Simulation summary

Compound  Space group  Functional  Remark  ΔH_f [eV per atom]  experiment
NaLaAg10  P6/mmm  GGA-PBEsol  -  -0.07  -
AgCuSn2  Pmma  GGA-PBE  -  0.04  -
CoZnO2  P1  r²SCAN+rVV10  doubtful: it includes the strain energy of another functional's geometry  -1.37  -
NiSe  P63mc  rev-vdW-DF2  -  -0.17  NiSe (phase not stated): formation enthalpy = -74.9 kJ/mol (298 K)
Ba2CuTe3  P-6  PW91  -  -0.84  -
LiGaS2  Pmmm  PBE+D3(BJ)  doubtful: it includes the strain energy of another functional's geometry  -0.71  -
ordered SnS0.5Se0.5Te  P3m1  PBE+D3(BJ)  -  -0.23  -
TiTa3Co8  P3m1  GGA-PBE  doubtful: it includes the strain energy of another functional's geometry  -0.20  -
Y5AlP6  P-6m2  PET-MAD-S 1.6+D3(BJ) (machine-learned potential)  -  -1.35  -
Sr5Zn4Al  P4/mmm  GGA-PBEsol  -  -0.12  -
PdNi2  P-3m1  GGA-PBEsol  -  0.08  -
In4PAs3  R3m  TPSS  doubtful: it includes the strain energy of another functional's geometry  -0.20  -
HgMg5Se2Te4  P3m1  GGA-PBEsol  -  -0.78  -
RbCd2AsSe  I-4m2  GGA-PBEsol  -  -0.39  -
Ge9Si  Imm2  PET-OMat-S (machine-learned potential)  -  0.01  -
SbVTe4  P63/mmc  vdW-DF-C09  doubtful: it includes the strain energy of another functional's geometry  -0.08  -